Calculated properties

Compound, Space group, Theory, Shear modulus G [GPa], Elastic modulus [GPa], measured
tetragonal Ba4Fe4O11, I4/mmm, DFT-r2SCAN, 59, 153, -
tetragonal FeSnSb, P4/mbm, DFT-r2SCAN, 36, 93, -
cubic ZrP, Fm-3m, DFT-r2SCAN, 84, 210, -
Zn2SiO4, R-3, DFT-PBEsol, 34, 95, -
triclinic NaW2SbO8, P1, r²SCAN+rVV10, 21, 56, -
monoclinic MnBeB3, Cm, DFT-r2SCAN, 202, 475, -
NiPdO2, Pmna, r²SCAN+U, 41, 113, -
trigonal LiIrSe2, P-3m1, r²SCAN+rVV10, 43, 108, -
orthorhombic Sn5SeS4, Cmc21, DFT-r2SCAN, 16, 38, -
WPtP, Pnma, DFT-PBEsol, 59, 163, -
monoclinic BaSrMg2Zn2P4, P21/m, r²SCAN+rVV10, 45, 108, -
orthorhombic Y2BiTe4, Imma, r²SCAN+rVV10, 19, 50, -
NaLiV2Mo2O12, P-1, r²SCAN+rVV10, 41, 103, -
triclinic Ba2SiSb4, P-1, DFT-r2SCAN, 18, 45, -
trigonal HgSbTeO6, P312, r²SCAN+rVV10, 25, 68, -
hexagonal PdHg, P63/mmc, DFT-r2SCAN, 23, 64, -
ZrTi2B4C, R-3m, DFT-r2SCAN, 234, 535, -
Y4N3, R-3m, DFT-r2SCAN, 64, 161, -
orthorhombic Sc3SbTe2, Cmcm, r²SCAN+rVV10, 42, 106, -
TiTa2S6, P-31m, r²SCAN+rVV10, 34, 83, -
Li2CdSiTe4, I-4, DFT-r2SCAN, 12, 31, -
orthorhombic VSiF8, Pmna, r²SCAN+U+rVV10, 20, 50, -
monoclinic Cs4K2Ti2O7, P21/c, DFT-r2SCAN, 15, 40, -
rhombohedral AgSc2AsTe2, R-3m, r²SCAN+rVV10, 32, 83, -
rhombohedral WP6F18, R-3, r²SCAN+rVV10, 7, 17, -
α-SnSe, Pnma, DFT-r2SCAN, 18, 43, "shear modulus 9.7 GPa (ultrasonic pulse echo), Young's modulus 39 GPa (α)"
tetragonal Bi2Nb8O7, I4/mmm, DFT-r2SCAN, 46, 116, -
monoclinic Ca2AgI5, C2/m, DFT-r2SCAN, 5, 14, -
tetragonal Fe3Co4, P4/mmm, DFT-r2SCAN, 116, 291, -
trigonal HfTi2N3, P-3m1, DFT-r2SCAN, 186, 456, -
hexagonal Co6Ni9Ga, P-6m2, DFT-r2SCAN, 82, 218, -
rhombohedral Cm7Mo7O30, R-3, r²SCAN+U, 59, 154, -